First-principles data

| Crystal | Symmetry | Functional | Formation energy [eV per atom] |
|---|---|---|---|
| Ga2IN | P3m1, No. 156 | rVV10 | -0.07 |